A vacancy on O's site in indium gallium zinc oxide (R3m, no. 160) (orientationally averaged, ordered configuration, Zn1In3-coordinated O site, defect charge +2, 1×10²⁰ defects per cm³, scattering by free carriers not included) was studied in HSE06 (partly with r2SCAN force constants) + T-matrix and Boltzmann transport (remark: the same calculation in r2SCAN missed its lab check on dopants that give free carriers; the defect's scattering is probably a little low; the real, disordered material conducts heat much less well; probably a little high, from the phonon mesh; a lower structure may have been missed; this charge state may not be the stable one), where its drop in κ_lat at T = 300 K equals 19 % and its excess thermal resistivity at 300 K equals 9.0 m K/kW.